Computed values

HISS predicts that F on O's site in amorphous In-Ga-Zn oxide (In:Ga:Zn = 2:1:1) (at an O site originally bonded to In at 2.10 Å, In at 2.17 Å, In at 2.19 Å, In at 2.38 Å, Fermi level at the conduction band minimum, against ½F2 and ½O2) (remark: a learned potential made the glass; not checked against measurements; one site in one model; the ion has left its site, so it's more like an interstitial near a neutral vacancy) has an E^f (q = -1) of 0.62 eV. transition-state theory on CCSD(T)//PBE0-D3(BJ) gives the gas-phase reaction AlHMe2 + H2O → AlHMe(OH) + CH4 (remark: not checked against measurements; the reactants first form a complex; the barrier from the reactants' complex may be much higher) a base-10 logarithm of the per-molecule reaction rate in s⁻¹ at 200 °C and p(co-reactant) = 100 Pa of 3.0, a base-10 logarithm of the per-molecule reaction rate in s⁻¹ at 300 °C and p(co-reactant) = 100 Pa of 2.9 and a base-10 logarithm of the per-molecule reaction rate in s⁻¹ at 400 °C and p(co-reactant) = 100 Pa of 2.9.